Computed values

- HfMgSc$_2$ (R$\bar{3}$m): PET-OMat-S (machine-learned potential) formation energy 0.0 eV/atom
- NbPt$_4$Si$_4$Ta$_3$ (Pm): OFR2 (remark: doubtful: it includes the strain energy of another functional's geometry) formation energy -0.7 eV/atom
- Ir$_3$Mo$_2$Pt$_3$ (Pm): MACE-MPA-0 (machine-learned potential) formation energy -0.2 eV/atom
- AuLaPt$_3$ (Imm2): PET-MAD-S 1.6 (machine-learned potential) formation energy -0.6 eV/atom
- Ge$_2$Ni$_2$PtRh (P4mm): DFT-LDA (remark: doubtful: it includes the strain energy of another functional's geometry) formation energy -0.4 eV/atom
- Ta5Pt (Cmmm): DFT (PBEsol) formation energy -0.2 eV/atom
- IrLuO$_{12}$Sc$_5$ (P1): r²SCAN+D3(BJ) formation energy -3.2 eV/atom
- Ti3VC2Sb2 (P3m1): DFT-LDA (remark: doubtful: it includes the strain energy of another functional's geometry) formation energy -0.7 eV/atom
- GeLa$_2$S$_5$ (Pbam): DFT (PBEsol) formation energy -1.5 eV/atom
- Ta2W3Mo2 (C2/m): PET-OMat-S (machine-learned potential) formation energy -0.1 eV/atom
- CdHRb$_2$Sb (P2$_1$/m): DFT (PBEsol) formation energy -0.3 eV/atom
- GeNi$_4$SiSr$_2$ (P$\bar{3}$m1): PET-OMat-S (machine-learned potential) formation energy -0.4 eV/atom